Simulation summary

[r2SCAN meta-GGA] Cu2LaCa (Amm2): CIELAB lightness L* = 78, CIELAB red-green coordinate a* = 0.00, b* value = 6, C* (CIELAB color) = 6
[r2SCAN meta-GGA] Nb5Al4 (P63/mcm): CIELAB lightness L* = 77, CIELAB red-green coordinate a* = 1, b* value = 2, C* (CIELAB color) = 3
[r2SCAN meta-GGA] Sr3Rh8B6 (Fmmm): CIELAB lightness L* = 73, CIELAB red-green coordinate a* = 0.00, b* value = 4, C* (CIELAB color) = 4
[r2SCAN+rVV10] V2PdSe2S4 (C2/m): CIELAB lightness L* = 70, CIELAB red-green coordinate a* = 1, b* value = 0.00, C* (CIELAB color) = 1
[r2SCAN+U] YNi7O12 (Im-3): CIELAB lightness L* = 57, CIELAB red-green coordinate a* = 6, b* value = -4, C* (CIELAB color) = 7
[r2SCAN meta-GGA] SnGaInMg (F-43m): CIELAB lightness L* = 96, CIELAB red-green coordinate a* = 0.00, b* value = 0.00, C* (CIELAB color) = 0.00
[r2SCAN meta-GGA] Ga8Pt2Ni3 (Cmmm): CIELAB lightness L* = 77, CIELAB red-green coordinate a* = 4, b* value = 4, C* (CIELAB color) = 6
[r2SCAN meta-GGA] AlAu4Y2 (R-3m): CIELAB lightness L* = 76, CIELAB red-green coordinate a* = 1, b* value = 6, C* (CIELAB color) = 6
[r2SCAN meta-GGA] RhNiB (F-43m): CIELAB lightness L* = 80, CIELAB red-green coordinate a* = 3, b* value = 9, C* (CIELAB color) = 9
[r2SCAN meta-GGA] Sc6CuS4 (Cmcm): CIELAB lightness L* = 74, CIELAB red-green coordinate a* = 4, b* value = 16, C* (CIELAB color) = 17
[r2SCAN meta-GGA] Pt5B2 (C2/c): CIELAB lightness L* = 77, CIELAB red-green coordinate a* = 0.00, b* value = 8, C* (CIELAB color) = 8
[r2SCAN meta-GGA] AlCu3Ca2Si4 (P-4m2): CIELAB lightness L* = 74, CIELAB red-green coordinate a* = -1, b* value = 0.00, C* (CIELAB color) = 1